Simulation summary

non-crystalline SiO2 with 4.1 surface OH groups per square nanometer, tricarbonyl(trimethylenemethane)ruthenium adsorbed on a full inhibitor layer of (3-aminopropyl)triethoxysilane (bound by APTES + H* → SiC7H18NO2* + C2H6O; 1.4 per nm²), less one molecule per cell,, 1.45 nm² cell
functional: optB88-vdW//r2SCAN+rVV10
remark: not checked against measurements; one patch of a glass that a learned potential made; the slab has a lower form
energy change on adsorption of the intact molecule (negative if bound): -0.98 eV